Simulation summary

ordered Ga₀.₂Al₀.₈N [Imm2], lattice fixed to that of InAl₄N₅; HSE06; computed band gap 4.25 eV